crystal  case  method  remark  homogeneous-switching coercive field from the path's steepest slope, forward [MV/cm]  backward-switching intrinsic E$_c$, from the steepest gradient of the energy–polarization path [MV/cm]
Pca2₁ HfO$_2$ with 6.25% Si on the cation sites  uniform switching with polar-spacer interchange, (001) film, ε$_{biax}$ = -3%, one quasirandom Hf$_{30}$Si$_2$O$_{64}$ cell  r2SCAN+rVV10  this method missed its lab check; real films switch at far lower fields  19.6  19.5
Al-substituted polar orthorhombic Hf$_{0.5}$Zr$_{0.5}$O$_2$ with Al on 6.25% of cation sites and 1.56% of the O sites vacant to compensate it  Hf$_{15}$Zr$_{15}$Al$_2$O$_{63}$ SQS (one configuration), (111) film strained biaxially by +2%, collective polarization reversal, anions crossing the cation planes, Pbcm-mediated  r2SCAN  the same calculation in r2SCAN+rVV10 missed its lab check; real films switch at far lower fields  14.4  16.2
Pca2₁ Hf$_{0.75}$Zr$_{0.25}$O$_2$ with an uncompensated oxygen-vacancy concentration of 1.56% of the O sublattice  zero stress, single Hf$_{24}$Zr$_8$O$_{63}$ SQS, homogeneous polarization switching via the tetragonal phase  r2SCAN+rVV10  this method missed its lab check; real films switch at far lower fields  16.5  16.5
Lu- and Ta-codoped o-ZrO$_2$ (Pca2₁), Lu at 3.12% and Ta at 3.12% of the cation sublattice  zero stress, single Zr$_{30}$LuTaO$_{64}$ SQS, homogeneous polarization switching via the tetragonal phase  r2SCAN+rVV10  this method missed its lab check; real films switch at far lower fields  10.8  10.9
Al-substituted polar orthorhombic HfO$_2$ with Al on 6.25% of cation sites and 1.56% of the O sites vacant to compensate it  no applied stress, one quasirandom Hf$_{30}$Al$_2$O$_{63}$ supercell, single-domain homogeneous reversal, Pbcm-mediated, O crossing from one side of the cation planes to the other  r2SCAN  the same calculation in r2SCAN+rVV10 missed its lab check; real films switch at far lower fields  19.8  16.8
Al-substituted polar orthorhombic HfO$_2$ with Al on 6.25% of cation sites and 1.56% of the O sites vacant to compensate it  Hf$_{30}$Al$_2$O$_{63}$ SQS (one configuration), (001) film strained biaxially by +2%, collective polarization reversal, anions crossing the cation planes, Pbcm-mediated  PBEsol  the same calculation in r2SCAN+rVV10 missed its lab check; real films switch at far lower fields  19.9  16.9
yttrium-doped wurtzite Al$_{0.67}$Sc$_{0.33}$N (8.33% of cation sites)  (0001) epitaxial film, biaxial strain of +1%, alloy modelled by one Al$_{28}$Sc$_{16}$Y$_4$N$_{48}$ SQS, spatially uniform P reversal passing through hexagonal BN-like layers  PBEsol  the same calculation in r2SCAN+rVV10 missed its lab check; real films switch at far lower fields  14.2  14.3
Lu-substituted polar orthorhombic Hf$_{0.5}$Zr$_{0.5}$O$_2$ with Lu on 12.5% of cation sites and 3.12% of the O sites vacant to compensate it  zero stress, single Hf$_{14}$Zr$_{14}$Lu$_4$O$_{62}$ SQS, homogeneous polarization switching via the tetragonal phase  PBEsol  the same calculation in r2SCAN+rVV10 missed its lab check; real films switch at far lower fields  6.1  4.6
polar orthorhombic (Pca21) Hf0.5Zr0.5O2 with Ga on 6.25% of the cation sites and compensating vacancies on 1.56% of the O sites  (111) film at +1% biaxial strain, one quasi-random Hf15Zr15Ga2O63 cell, uniform polarization reversal with the polar and spacer layers swapping roles  r2SCAN  the same calculation in r2SCAN+rVV10 missed its lab check; real films switch at far lower fields  8.9  5.5
Pca2₁ HfO$_2$ with 6.25% Ti on the cation sites  uniform switching with polar-spacer interchange, (001) film, ε$_{biax}$ = -3%, one quasirandom Hf$_{30}$Ti$_2$O$_{64}$ cell  LDA  the same calculation in r2SCAN+rVV10 missed its lab check; real films switch at far lower fields  20.9  20.9
lutetium-doped wurtzite Al$_{0.67}$Sc$_{0.33}$N (16.7% of cation sites)  zero external stress, single Al$_{24}$Sc$_{16}$Lu$_8$N$_{48}$ SQS cell, concerted ferroelectric switching via layered hexagonal geometry  LDA  the same calculation in r2SCAN+rVV10 missed its lab check; real films switch at far lower fields  5.0  5.2
polar orthorhombic (Pca21) Hf0.5Zr0.5O2 with La on 6.25% of the cation sites and compensating vacancies on 1.56% of the O sites  (111) film at +1% biaxial strain, one quasi-random Hf15Zr15La2O63 cell, uniform polarization reversal through the tetragonal structure  LDA  the same calculation in r2SCAN+rVV10 missed its lab check; the tetragonal structure is no minimum here, so the path may pass by others; real films switch at far lower fields  9.5  5.7
Pca2₁ Hf$_{0.5}$Zr$_{0.5}$O$_2$ with 6.25% Ti on the cation sites  uniform switching with polar-spacer interchange, (001) film, ε$_{biax}$ = -1%, one quasirandom Hf$_{15}$Zr$_{15}$Ti$_2$O$_{64}$ cell  PBEsol  the same calculation in r2SCAN+rVV10 missed its lab check; real films switch at far lower fields  14.8  14.7
Pca2₁ Hf$_{0.5}$Zr$_{0.5}$O$_2$ with 6.25% Ce on the cation sites  (111) film, -3% biaxial strain, Hf$_{15}$Zr$_{15}$Ce$_2$O$_{64}$ SQS cell, homogeneous polarization switching via the tetragonal phase  r2SCAN+rVV10  this method missed its lab check; real films switch at far lower fields  12.7  8.3
wurtzite-type GaN with zinc substituted on 16.7% and niobium on 8.33% of the cation sites  zero external stress, single Ga$_{36}$Zn$_8$Nb$_4$N$_{48}$ SQS cell, concerted ferroelectric switching via layered hexagonal geometry  r2SCAN  the same calculation in r2SCAN+rVV10 missed its lab check; real films switch at far lower fields  32.9  32.1
wurtzite GaN with Y on 16.7% of the cation sites  (0001) film at -1% biaxial strain, one quasi-random Ga40Y8N48 cell, uniform polarization reversal through the layered hexagonal structure  PBEsol  the same calculation in r2SCAN+rVV10 missed its lab check; real films switch at far lower fields  37.7  37.7
indium-doped wurtzite AlN (33.3% of cation sites)  (0001) epitaxial film, biaxial strain of 0%, alloy modelled by one Al$_{32}$In$_{16}$N$_{48}$ SQS, spatially uniform P reversal passing through hexagonal BN-like layers  r2SCAN+rVV10  this method missed its lab check; real films switch at far lower fields  41.7  42.2
polar orthorhombic HfO$_2$ with both Sn substitution (6.25% of cation sites) and uncompensated O-site vacancies (3.12% of O sites)  zero stress, single Hf$_{30}$Sn$_2$O$_{62}$ SQS, homogeneous polarization switching via the tetragonal phase  LDA  the same calculation in r2SCAN+rVV10 missed its lab check; the tetragonal structure is distorted; real films switch at far lower fields  16.0  10.1
Gd-substituted polar orthorhombic Hf$_{0.5}$Zr$_{0.5}$O$_2$ with Gd on 6.25% of cation sites and 1.56% of the O sites vacant to compensate it  Hf$_{15}$Zr$_{15}$Gd$_2$O$_{63}$ SQS (one configuration), (001) film strained biaxially by +1%, collective polarization reversal, anions crossing the cation planes, Pbcm-mediated  r2SCAN  the same calculation in r2SCAN+rVV10 missed its lab check; real films switch at far lower fields  17.5  17.0
AlN (wurtzite, P6_3mc)  (0001) epitaxial film, biaxial strain of -2%, spatially uniform P reversal passing through hexagonal BN-like layers  PBEsol  the same calculation in r2SCAN+rVV10 missed its lab check; real films switch at far lower fields  45.3  45.4
wurtzite AlN with Ca on 8.33% of the cation sites and Si on 8.33% of the cation sites  stress-free, one quasi-random Al40Ca4Si4N48 cell, uniform polarization reversal through the layered hexagonal structure  PBEsol  the same calculation in r2SCAN+rVV10 missed its lab check; real films switch at far lower fields  28.4  28.7
polar orthorhombic (Pca21) ZrO2 with Sc on 6.25% of the cation sites and compensating vacancies on 1.56% of the O sites  (001) film at -2% biaxial strain, one quasi-random Zr30Sc2O63 cell, uniform polarization reversal with oxygen crossing the cation planes, through Pbcm  PBEsol  the same calculation in r2SCAN+rVV10 missed its lab check; real films switch at far lower fields  16.8  18.1
Pca2₁ ZrO$_2$ with 6.25% Ge on the cation sites  (001) film, +1% biaxial strain, Zr$_{30}$Ge$_2$O$_{64}$ SQS cell, homogeneous polarization switching via the tetragonal phase  PBEsol  the same calculation in r2SCAN+rVV10 missed its lab check; the tetragonal structure is distorted; real films switch at far lower fields  7.5  7.5
lanthanum-doped wurtzite Al$_{0.67}$Sc$_{0.33}$N (16.7% of cation sites)  (0001) epitaxial film, biaxial strain of +1%, alloy modelled by one Al$_{24}$Sc$_{16}$La$_8$N$_{48}$ SQS, spatially uniform P reversal passing through hexagonal BN-like layers  LDA  the same calculation in r2SCAN+rVV10 missed its lab check; real films switch at far lower fields  18.8  24.9